DFT results

We ran rev-vdW-DF2 on tungsten replacing one titanium atom 1.3 Å below the silicon-terminated (021) face of C49-TiSi2 (axes a < c < b) (remark: the real surface would probably be partly covered by its own adatoms) and found that its height of W above the clean surface's top atoms is -1.42 Å, its displacement of W from the lattice site is 0.14 Å, its distance from W to the nearest Si is 2.51 Å, its distance from W to the nearest Ti is 3.20 Å, its Bader charge of W is 0.17 e and its largest displacement of a host atom is 0.14 Å.

We ran rev-vdW-DF2 on W substituting for one Ni atom at a depth of 1.4 Å in Al-terminated NiAl(100) and found that its height of W above the clean surface's top atoms is -1.15 Å, its displacement of W from the lattice site is 0.21 Å, its distance from W to the nearest Al is 2.52 Å, its distance from W to the nearest Ni is 2.93 Å, its Bader charge of W is -2.68 e and its largest displacement of a host atom is 0.19 Å.

We ran rev-vdW-DF2 on W in place of one Ta atom 0.9 Å below the N-terminated ε-TaN(10-11) surface and found that its height of W above the clean surface's top atoms is -0.95 Å, its displacement of W from the lattice site is 0.07 Å, its distance from W to the nearest N is 1.94 Å, its distance from W to the nearest Ta is 2.76 Å, its Bader charge of W is 1.08 e and its largest displacement of a host atom is 0.08 Å.